Simulation summary

compound & symmetry & method & remark & highest Γ-point phonon frequency [cm⁻¹] \\
\hline
ordered Hf$_{0.5}$Ti$_{0.5}$PtW & Imm2, no. 44 & HSE06 hybrid DFT & without LO-TO splitting & 257 \\